| Formula | Space group | System | Functional | Remark | Result |
|---|---|---|---|---|---|
| oxidative addition Co(CO)3(g) + SiH2Cl2(g) → Co(SiH2Cl)Cl(CO)3(g) | - | - | transition-state theory with Eckart tunneling on ωB97M-V//ωB97X-D3(BJ) | this method missed its lab check on rates; may be far slower at low pressure | log10 P_rxn (per collision, T = 100 °C, high-pressure limit) -6.3; log10 P_rxn (per collision, T = 200 °C, high-pressure limit) -6.2; log10 P_rxn (per collision, T = 300 °C, high-pressure limit) -6.0; log10 P_rxn (per collision, T = 400 °C, high-pressure limit) -5.9 |
| bare a-InGaZnO4 | - | surface Zn atom (bonded to 2 O, and to C of the adsorbate; 2.9 Å below the adsorbate-free surface's top heavy atom) beside intact adsorbed hexafluorobutadiene, at a coverage of 0.86/nm² | r2SCAN on r2SCAN+rVV10 geometries | one small patch, and a learned potential made the glass; a bond of the surface opens | Bader effective charge of zinc in the ground state 1.11 e; final-state partial charge on Zn from Bader analysis, including the charge of the core hole 1.67 e |
| CHCHC adsorbed on Si/Ti-terminated C54-TiSi2(131) (axes a < b < c) | - | - | rev-vdW-DF2 | - | d_min(C–Ti), adsorbate C to surface Ti 2.00 angstrom; d_min(C–Si), adsorbate C to surface Si 1.86 angstrom; length of the longest C-C bond within the adsorbed species 1.44 angstrom; C–H bond length in the adsorbate 1.10 angstrom |
| solution-phase equilibrium [Mn(OH)3(H2O)]⁻ ⇄ [Mn(OH)4]²⁻ + H⁺ (solvent: water) | - | - | ωB97M-V/SMD//B3LYP-D4 with no outer waters and a literature proton hydration energy | this method missed its lab check; the method's mean absolute error on like measurements is 4.1 log units | pKa value at 25 °C 15.1; standard Gibbs energy of reaction (ΔrG°) at 25 °C 86.3 kJ mol⁻¹ |
| Ti-substituted Pca2₁ ZrO2, 6.25% of cation sites | - | (111) film, -2% biaxial strain, Zr30Ti2O64 SQS cell, homogeneous polarization switching with polar and spacer layers interchanged | PBEsol | not checked against measurements | ferroelectric switching energy barrier 31.9 meV per formula unit; E_reversed − E_initial (dopants fixed in place) 0.0 meV per formula unit; Psp (half the switching charge along c) 59.7 μC/cm2 |
| a-InZnO (In:Zn = 1:3) | - | In atom (neighbours O at 2.14, 2.17, 2.17, 2.23, 2.30 and 2.35 Å; nearest metal Zn at 3.06 Å; 4.6 Å from the defect) at an O vacancy (charge +1; the missing O was bonded to 1 In and 3 Zn; nearest metals Zn at 1.9 Å, Zn at 1.9 Å, Zn at 2.5 Å, In at 2.6 Å and In at 3.3 Å) | LAK on r2SCAN geometries | a learned potential made the glass; it may ionize in a larger cell; this form is never the stable one in HSE06 | s-orbital spin population in the atom's PAW sphere 0.002 electrons; atomic p spin population (PAW sphere) 0.000 electrons; l = 2 spin population in the atom's PAW augmentation sphere 0.000 electrons |
| Σ41 (540)[001] symmetric tilt grain boundary in CsCl-type RhAl | - | - | PBEsol | not checked against measurements; a lower structure may exist | grain-boundary energy, γGB 1.302 J m-2 |
| gaseous chlorodiethylaluminium (AlEt2Cl) | - | C atom (bonded to 2 H, C and Al; one of 2 alike), free molecule | HSE06 ΔSCF on r2SCAN+rVV10 geometries | its lab check passed, but lacked some of these elements | binding energy Eb of the carbon 1s level with respect to the vacuum level on a scale anchored to one measured peak 289.85 eV; shift in C 1s core ionisation energy relative to carbon attached to 4 H in CH4 gas -0.99 eV |
| the reaction NH2* + O* → NH* + OH* on Al/Sc-terminated Al3Sc(111) | - | - | optB88-vdW//rev-vdW-DF2 | the same calculation in rev-vdW-DF2 missed its lab check | activation barrier from reactants adsorbed at infinite separation 1.10 eV |
| Si dangling bond back-bonded to two N and one O near the Si2N2O/Si(001) interface | - | 3.4 Å into the amorphous Si2N2O from interface 2, total charge 0, reaction: Si• + H2O → Si-OH + H | r2SCAN + harmonic transition-state theory | one path at one site in one model; the bonds that change differ from those named; the released atom ends up bonded, not free; only H's modes are counted; no tunnelling; not checked against measurements | ratio of reverse rate constants for H and D, kr(H)/kr(D), at 125 °C 2.5; ratio of reverse rate constants for H and D, kr(H)/kr(D), at 400 °C 1.8 |
| clean p(2×2)-reconstructed Si(100) surface with asymmetric dimers | - | reaction B2H6 → B2H5* + H*, supercell area 1.18 nm², p_gas = 10 Pa | transition-state theory on HSE06-D3(BJ)//r2SCAN+rVV10 | r2SCAN+rVV10 missed its lab check on sticking probabilities; a by-product's leaving isn't counted; a lower path may exist; other bonds change too; the product can fall back, so it assumes a further step that takes 1 s | base-10 logarithm of the per-site net rate in s⁻¹ at 150 °C, assuming no competing reactions 4.7; base-10 logarithm of the per-site net rate in s⁻¹ at 250 °C, assuming no competing reactions 4.4; base-10 logarithm of the per-site net rate in s⁻¹ at 350 °C, assuming no competing reactions 3.5; base-10 logarithm of the per-site net rate in s⁻¹ at 450 °C, assuming no competing reactions 1.5 |
| α-gallium mononitride | - | substitutional Mn on the Ga site, q = -1, S = 5/2, approximately C_3v symmetry | HSE06 | - | total net spin on gallium atoms 0.11 electrons; total net spin on manganese atoms 4.57 electrons; total net spin on nitrogen atoms 0.32 electrons |
| wurtzite AlN with Sc on 8.33% of the cation sites | - | (0001) film at +3% biaxial strain, one quasi-random Al44Sc4N48 cell, single domain | PBEsol | not checked against measurements | piezoelectric tensor component e33 2.66 C/m²; piezoelectric tensor component e31 -0.55 C/m²; piezoelectric tensor component e15 -0.13 C/m²; e31,f -1.94 C/m² |
| adsorbate-free Rh (111) facet | - | C atom (bonded to 2 H, O and C; one of 4 alike) of intact adsorbed Si(OEt)4, at a coverage of 1.01/nm² | r2SCAN ΔSCF on r2SCAN+rVV10 geometries | not checked against measurements; the hole is probably overscreened in this small cell | core-level C 1s binding-energy shift (relative to C bonded to 2 H, O and C in gaseous Si(OEt)4, after adding the adsorbate-free surface's work function) -0.13 eV; final-state (screening) part of the C 1s shift (relative to C bonded to 2 H, O and C in gaseous Si(OEt)4, after adding the adsorbate-free surface's work function) -2.22 eV |
| amorphous In-Ga-Zn oxide (In:Ga:Zn = 2:1:2) | - | In atom (bonded to 5 O at 2.12 to 2.17 Å), defect-free, quenched sample 1 | HSE06 on r2SCAN geometries | such values missed their lab check, which had only other elements; a learned potential made the glass | ¹¹⁵In quadrupolar coupling constant C_Q 189 MHz |
| gas-phase reaction Zr(OMe)3(SMe) → Zr(OMe)3 + SMe | - | - | a collision-limit estimate on r2SCAN-D4//PBE0-D3(BJ) | not checked against measurements | upper limit of log10 k∞ (k∞ in s⁻¹) at 200 °C -18.7; upper limit of log10 k∞ (k∞ in s⁻¹) at 300 °C -12.1; upper limit of log10 k∞ (k∞ in s⁻¹) at 400 °C -7.4 |
| gas-phase reaction GaH2Br → GaHBr + H | - | - | a collision-limit estimate on r2SCAN-D4//PBE0-D3(BJ) | not checked against measurements | upper limit of log10 k∞ (k∞ in s⁻¹) at 200 °C -17.7; upper limit of log10 k∞ (k∞ in s⁻¹) at 300 °C -11.6; upper limit of log10 k∞ (k∞ in s⁻¹) at 400 °C -7.4 |
| Mo(110), with half a layer of O in threefold hollows (2×1) | - | surface Mo atom (bonded to 2 O and 10 Mo, and to C of the adsorbate; 1.1 Å below the adsorbate-free surface's top heavy atom) beside intact adsorbed HfCp2Me2, coverage 0.89 per nm² | PBEsol ΔSCF on r2SCAN+rVV10 geometries | its lab check passed, but had no case like this; at best metastable, as a reacted form is lower | Mo 3d5/2 core-electron binding energy (CEBE) from EF on a scale anchored to one measured line 228.30 eV; Mo 3d5/2 chemical shift referenced to the substrate's own Mo 3d5/2 line 0.40 eV |
| ligand redistribution SiH3N(CH3)2(g) + SiCl4(g) → SiH2ClN(CH3)2(g) + SiHCl3(g) | - | - | PBE0-D3(BJ)//ωB97X-D3(BJ) | not checked against measurements | ΔH‡ (298 K, singlet path, vs. separated reactants) 122.7 kJ mol⁻¹ |
| c-boron monoarsenide | - | substitutional Al on the B site, neutral charge state, defect density 1×10²⁰ cm⁻³ | r2SCAN + T-matrix and Boltzmann transport | this method missed its lab check | lattice thermal conductivity at 300 K with defect scattering from the mass difference only 895 W/m·K; phonon thermal conductivity at 300 K with defect-induced force-constant changes but no mass difference 201 W/m·K |
| the first transition state in the aqueous cleavage of the Si-N bond of Si(OH)2F-NHSiH3 (a cluster model of silicon nitride) by water | - | 3 further explicit waters, in pure water, associative path; at this point: Si-O forms | B3LYP-D4/C-PCM | - | Si(central)–N(leaving) bond length 1.714 angstrom; magnitude of the imaginary vibrational frequency 115 cm⁻¹; d(Si–O) of the forming bond 2.288 angstrom; ∠(forming bond, bond to LG) 83 degrees |
| P21/c HfO2 co-doped with 3.12% Gd on the cation sublattice and 1.56% F on the anion sublattice | - | σ = 0, single SQS configuration, Hf31GdO63F | HSE06 | not checked against measurements | shortest lattice parameter of the pseudocubic cell 5.143 angstrom; intermediate-length cell edge in the pseudocubic setting 5.184 angstrom; longest pseudocubic lattice constant 5.315 angstrom |
| copper dialuminide (CuAl2) | I4/mcm | interstitial S atom | LAK + defect scattering theory | not checked against measurements | direction-averaged residual resistivity per atomic percent in the dilute limit 13.4 μΩ cm per at.% |
| hydroxylated α-Al2O3(0001) surface with 15.3 bridging OH groups per nm² | - | C atom (in C2H5S; bonded to 2 H, C and S) of the adsorbed product of the step OH* + EtSH → SEt* + H2O, at a coverage of 0.73/nm² | r2SCAN ΔSCF on r2SCAN+rVV10 geometries | not checked against measurements; the product may have lower forms | core-level C 1s binding-energy shift (relative to C bonded to 2 H, C and S in gaseous EtSH) -2.35 eV; initial-state part of the C 1s shift (relative to C bonded to 2 H, C and S in gaseous EtSH) -1.10 eV; final-state (screening) part of the C 1s shift (relative to C bonded to 2 H, C and S in gaseous EtSH) -1.25 eV |